At the rev-vdW-DF2 level, TiI4 adsorbed on Al-terminated Al3Ti(110) precovered with 7.1 CH3 per nm² (1.4 nm² cell) (remark: the layer has a lower arrangement that the search missed; the search may have missed a lower arrangement of the layer; the layer is metastable) shows a maximum Ti–I bond distance in the adsorbate of 2.56 angstrom.